## MgHf2Ti3N6 [C2/m]
r²SCAN results
formation energy: -1.83 eV/atom